Simulation summary

r²SCAN run on La2AuGa [P2_1/m, No. 11] finished: 4s orbital population per Ga atom (occupied states) = 1.3, occupied Ga 4s band center relative to the Fermi level = -5.79 eV, 4p orbital population per Ga atom (occupied states) = 2.4, occupied Ga 4p band center relative to the Fermi level = -1.24 eV
r²SCAN run on K2NpIr3O12 [R-3m, No. 166] finished: 5d orbital population per Ir atom (occupied states) = 6.2, occupied Ir 5d band center relative to the Fermi level = -4.69 eV, 2p orbital population per O atom (occupied states) = 4.7, occupied O 2p band center relative to the Fermi level = -3.72 eV
r²SCAN run on La2Fe3Co [R-3m, No. 166] finished: 3d orbital population per Fe atom (occupied states) = 6.7, occupied Fe 3d band center relative to the Fermi level = -2.63 eV
r2SCAN+U run on LaMn4O(BO3)3 [Cm, No. 8] finished: 2p orbital population per B atom (occupied states) = 1.1, occupied B 2p band center relative to the valence band maximum = -5.87 eV, 2p orbital population per O atom (occupied states) = 5.0, occupied O 2p band center relative to the valence band maximum = -4.05 eV
r²SCAN run on Ti2AgN [Pmmn] finished: 3d orbital population per Ti atom (occupied states) = 2.7, occupied Ti 3d band center relative to the Fermi level = -2.49 eV, 4d orbital population per Ag atom (occupied states) = 9.8, occupied Ag 4d band center relative to the Fermi level = -5.10 eV, 2p orbital population per N atom (occupied states) = 4.1, occupied N 2p band center relative to the Fermi level = -5.74 eV
r²SCAN run on V2AsN [P6_3/mmc, No. 194] finished: 3d orbital population per V atom (occupied states) = 3.8, occupied V 3d band center relative to the Fermi level = -2.63 eV, 4s orbital population per As atom (occupied states) = 1.6, occupied As 4s band center relative to the Fermi level = -11.97 eV, 4p orbital population per As atom (occupied states) = 3.6, occupied As 4p band center relative to the Fermi level = -4.05 eV
r²SCAN run on V2IrPd5 [Amm2] finished: 3d orbital population per V atom (occupied states) = 3.7, occupied V 3d band center relative to the Fermi level = -2.16 eV, 5d orbital population per Ir atom (occupied states) = 8.0, occupied Ir 5d band center relative to the Fermi level = -3.06 eV, 4d orbital population per Pd atom (occupied states) = 9.2, occupied Pd 4d band center relative to the Fermi level = -3.38 eV
r2SCAN+rVV10 run on C8H15F6N2P [P2_1/m, No. 11] finished: 2p orbital population per C atom (occupied states) = 3.0, occupied C 2p band center relative to the valence band maximum = -4.14 eV, 1s orbital population per H atom (occupied states) = 0.7, occupied H 1s band center relative to the valence band maximum = -5.00 eV, 3p orbital population per P atom (occupied states) = 0.8, occupied P 3p band center relative to the valence band maximum = -7.26 eV
r²SCAN run on V12MnSn3 [Pmmm, No. 47] finished: 5p orbital population per Sn atom (occupied states) = 3.2, occupied Sn 5p band center relative to the Fermi level = -3.52 eV
r²SCAN run on CdZnO2 [P-4m2, No. 115] finished: 4d orbital population per Cd atom (occupied states) = 9.9, occupied Cd 4d band center relative to the valence band maximum = -6.86 eV, 3d orbital population per Zn atom (occupied states) = 9.9, occupied Zn 3d band center relative to the valence band maximum = -4.51 eV, 2p orbital population per O atom (occupied states) = 5.4, occupied O 2p band center relative to the valence band maximum = -2.52 eV
r²SCAN run on Zr4CoNiBi2 [Pm, No. 6] finished: 4d orbital population per Zr atom (occupied states) = 3.1, occupied Zr 4d band center relative to the Fermi level = -1.99 eV, 3d orbital population per Co atom (occupied states) = 7.8, occupied Co 3d band center relative to the Fermi level = -2.29 eV, 3d orbital population per Ni atom (occupied states) = 8.8, occupied Ni 3d band center relative to the Fermi level = -2.34 eV
r²SCAN run on YZnGa3 [C2] finished: 4d orbital population per Y atom (occupied states) = 2.1, occupied Y 4d band center relative to the Fermi level = -2.91 eV, 3d orbital population per Zn atom (occupied states) = 9.9, occupied Zn 3d band center relative to the Fermi level = -8.26 eV, 4s orbital population per Ga atom (occupied states) = 1.0, occupied Ga 4s band center relative to the Fermi level = -7.76 eV
r2SCAN+rVV10 run on Rb2K3BaBr6 [C2/m] finished: 4p orbital population per Br atom (occupied states) = 5.8, occupied Br 4p band center relative to the Fermi level = -6.02 eV
r²SCAN run on Pd8Ga2Ge [C2/m, No. 12] finished: 4d orbital population per Pd atom (occupied states) = 9.3, occupied Pd 4d band center relative to the Fermi level = -2.83 eV, 4s orbital population per Ga atom (occupied states) = 1.2, occupied Ga 4s band center relative to the Fermi level = -7.10 eV, 4p orbital population per Ga atom (occupied states) = 2.0, occupied Ga 4p band center relative to the Fermi level = -3.82 eV
r2SCAN+rVV10 run on BaIn2As2 [P2/m, No. 10] finished: 5p orbital population per Ba atom (occupied states) = 6.0, occupied Ba 5p band center relative to the valence band maximum = -13.81 eV, 5s orbital population per In atom (occupied states) = 1.1, occupied In 5s band center relative to the valence band maximum = -5.76 eV, 5p orbital population per In atom (occupied states) = 1.8, 4s orbital population per As atom (occupied states) = 1.6
r²SCAN run on La2Mg4IrPt [Amm2, No. 38] finished: 5d orbital population per La atom (occupied states) = 2.6, occupied La 5d band center relative to the Fermi level = -2.10 eV, 4f orbital population per La atom (occupied states) = 0.2, occupied La 4f band center relative to the Fermi level = -1.63 eV, 5d orbital population per Ir atom (occupied states) = 8.5, occupied Ir 5d band center relative to the Fermi level = -2.31 eV